TaMoRh6 [P-6m2] / PBEsol+DMFT / largest long-lived d-shell local moment in the paramagnetic state: 0.081 μ_B / instantaneous d-shell moment (maximum over sites): 1.800 μ_B / quasiparticle mass renormalization: 1.163